Calculated properties

r2SCAN gives CrPd₂Au₆ intermetallic (C2/m, No. 12) a mean Bader basin volume (Cr) of 11.1 Å³, a mean Bader basin volume (Pd) of 15.8 Å³ and a mean Bader basin volume (Au) of 17.8 Å³.
r2SCAN + SOC gives TiMnCo₂Rh₂Al₂ (P4̄m2, No. 115) a magnetic anisotropy constant of 0.10 MJ/m³, a magnetic anisotropy energy of 0.022 meV per magnetic atom, a magnetic anisotropy field of 0.46 T, a magnetic hardness parameter of 0.64, a bound on the energy product of 63 kJ/m³ and a spin magnetisation of 0.56 T.